Simulation summary

When nine-layer rhombohedral BaRuO3 (+1.5% strain along [1-100], no Poisson relaxation) is calculated with r2SCAN, the density of states within about 0.4 eV of the Fermi level is 0.596 states/eV per atom, the energy relative to the unstrained cell is 1.497 meV/atom and the uniaxial stress, positive in tension is 2.715 GPa.
We ran rev-vdW-DF2 on orthorhombic Al3Ga4N4P3 [Imm2] (+4.5% strain along [010], no Poisson relaxation) and found that its density of states within about 0.4 eV of the Fermi level is 0.048 states/eV per atom, its energy relative to the unstrained cell is 19.94 meV/atom and its uniaxial stress, positive in tension is 9.229 GPa.
We ran LDA on tetragonal NpSi3 [P4/mmm] and found that its density of states within about 0.4 eV of the Fermi level is 1.171 states/eV per atom, its shear modulus (Hill average) is 106.7 GPa, its Young's modulus (Hill average) is 250.8 GPa, its elastic constant C11 is 231.7 GPa, its elastic constant C12 is 82.32 GPa and its elastic constant C13 is 66.10 GPa.
When tetragonal ScSb2 [P4/nmm] is calculated with HSE06, the density of states within about 0.4 eV of the Fermi level is 0.466 states/eV per atom and the highest zone-centre vibration of the computed cell is 210.4 cm⁻¹.
We ran HSE06 on SrCa7Ni4 [P1] (+4.5% biaxial strain in the (100) plane) and found that its density of states within about 0.4 eV of the Fermi level is 0.583 states/eV per atom, its energy relative to the unstrained cell is 14.53 meV/atom and its mean in-plane stress, positive in tension is 1.516 GPa.
When tetragonal Sr2Mn3Bi2O2 [I4/mmm] (magnetic moments reversed on every other (100) plane) is calculated with PBEsol, the density of states within about 0.4 eV of the Fermi level is 0.442 states/eV per atom, the largest spin moment on one atom is 3.951 μB and the energy relative to the ferromagnetic start is -182.9 meV per Mn atom.
When cubic In4Sn4Bi3Sb [P-43m] is calculated with r2SCAN (remark: doubtful), the density of states within about 0.4 eV of the Fermi level is 0.311 states/eV per atom.
We ran rev-vdW-DF2 on Ru2In3Pb [Pmma] and found that its density of states within about 0.4 eV of the Fermi level is 0.592 states/eV per atom.